| Formula | Symmetry | System | Method | Remark | A_iso(¹¹⁵In) [MHz] | Axial hyperfine parameter b for indium-115 (with A∥ = a + 2b) [MHz] |
|---|---|---|---|---|---|---|
| bixbyite In2O3 | Ia-3 | Li on In's site, charge -1, spin 1/2, on the In site with 6 O at a mean 2.19 Å, about C1 symmetry, nucleus: In with 6 O at 2.11 to 2.20 Å, 2.17 Å from the atom with the most spin | r2SCAN on HSE06 geometries | this charge is never the stable one; the isotropic part lacks core polarization | -115 | -3.37 |